Simulation summary

As measured, ZrAl3 (phase not stated) has a work function of 3.31 eV (1400 K, approximate). r²SCAN gives the (110) surface of L12 ZrAl3 [Pm-3m] (ending in half a plane of ZrAl over 2 Al) a work function of 3.99 eV. r²SCAN predicts that the SmCrGe₃ (0001) surface [P6₃/mmc] (terminated by Cr over SmGe₃) has a work function of 3.87 eV. r²SCAN predicts that the MgGa₂ (101̄0) surface [P6₃/mmc] (terminated by Ga over Ga) has a work function of 4.50 eV. r²SCAN gives the antiperovskite Fe₃SnC (100) surface [Pm3̄m] (terminated by Fe₂C over FeSn) a work function of 4.76 eV. r²SCAN predicts that the Al₂Ti₅N₃ (011̄2) surface [R3̄m] (terminated by Al over Ti, Ti, N and TiN) has a work function of 3.76 eV. r²SCAN predicts that the (101) surface of Hf2Ag [I4/mmm] (ending in half a plane of Ag over Hf) has a work function of 3.77 eV. r²SCAN predicts that the BaCa₁₄Mg (011) surface [Amm2] (terminated by Ca₃Mg over 4 Ca) has a work function of 2.89 eV. r²SCAN predicts that the NbRhSb (100) surface [F4̄3m] (terminated by Rh over NbSb) has a work function of 4.05 eV. r²SCAN predicts that the Zr₉S₂ (101) surface [I4₁/amd] (terminated by Zr over Zr and 3 Zr) has a work function of 3.39 eV. r²SCAN predicts that the Ruddlesden-Popper Ba₂RuO₄ (001) surface (terminated by O over Ba) has a work function of 1.75 eV. r²SCAN gives the silver(II,III) oxide (010) surface [P2₁/c] (terminated by Ag over O and O) a work function of 5.98 eV. r²SCAN predicts that the SrPdGe₃ (101) surface [I4mm] (terminated by a half layer of Sr over Ge) has a work function of 2.82 eV. r²SCAN+rVV10 gives the (10-11) surface of Bi3In3S8 [R-3m] (ending in Bi over In) a work function of 3.05 eV. r²SCAN gives the La₂NiPd₃Ga₂ (101̄0) surface [P3m1] (terminated by a half layer of Ga over LaPd₂) a work function of 3.91 eV. r²SCAN gives the PaPt₅ (110) surface [F4̄3m] (terminated by PaPt₃ over 2 Pt) a work function of 4.19 eV. r²SCAN gives the VIrGe (311) surface [F4̄3m] (terminated by V over Ge) a work function of 4.22 eV.